{"compound": "TlGaAl2", "space_group": "P2/m, #10", "method": "DFT-PBEsol", "remark": "doubtful", "formation energy referenced to the R-3m phases of GaAl and TlAl [meV/atom]": 62.60}